DFT results

| compound | case | theory | remark | Cu 2p3/2 BE (vs. EF, one-point calibration to experiment) [eV] | Cu 2p3/2 core-level shift with respect to the substrate line [eV] | initial-state term of ΔEB(Cu 2p3/2) relative to the substrate line [eV] | ΔBE_final(Cu 2p3/2) vs. substrate peak [eV] |
|---|---|---|---|---|---|---|---|
| clean (111) surface of copper | surface Cu atom (bonded to 9 Cu, and to Cl of the adsorbate; level with the adsorbate-free surface's top heavy atom; one of 8 alike) beside reacted CCl4 (split into CCl2 (on Cu) and 2 × Cl (on Cu)), surface coverage 1.14 nm⁻² | r²SCAN ΔSCF on r²SCAN+rVV10 geometries | its lab check passed, but had no case like this; other products may be lower | 932.62 | -0.19 | -0.33 | 0.14 |